DFT results

Task: estimate the LAK ΔSCF on r2SCAN geometries result for a Zn atom (neighbours O at 1.90, 1.97, 1.97 and 2.02 Å; nearest metal Ga at 2.97 Å) in InGaZnO$_4$ in the amorphous state (defect-free, quenched sample 6) (remark: not checked against measurements; a learned potential made the glass).
Answer: Zn 2p binding energy relative to the average for zinc in the defect-free film -0.55 eV

Q: What does PBEsol ΔSCF on r2SCAN+rVV10 geometries give for a Hf atom (in C3H8HfN; bonded to N, and to 4 O of the surface) of the adsorbed product of the step O-H* + (O)2Hf(NEtMe)2* → (O)3Hf(NEtMe)* + HNEtMe (earlier: Hf(NEtMe)4 binds at O-H and loses NEtMe as HNEtMe, then the grafted group loses NEtMe as HNEtMe to another O-H) on a-SiO$_2$ functionalized with OH at 4.1 groups/nm² (coverage 0.69 per nm²) (remark: not checked against measurements; one small patch, and a learned potential made the glass; the surface is metastable, as it has a lower form; the product may have lower forms; less sure for a transition metal in a compound)?
A: The Hf 4f7/2 XPS chemical shift vs. Hf bonded to 4 N in TEMAHf vapor is 2.24 eV.